Within HSE06 hybrid DFT, Ti on B's site in BN in F-43m (charge +1) (remark: from a small supercell, whose images affect the defect strongly) is found to have a distance from Ti to N (the 4 nearest N) of 1.80 Å and a stretching force constant between Ti and N (the 4 nearest N) of 27.6 eV/Å².

Ti on Al's site in wurtzite AlN in P63mc (neutral, 1 unpaired electron) was studied in DFT (PBEsol), where its distance from Ti to N (the nearest N) equals 1.93 Å, its distance from Ti to N (the 2nd to 3rd nearest N) equals 1.99 Å and its distance from Ti to N (the 4th nearest N) equals 2.06 Å.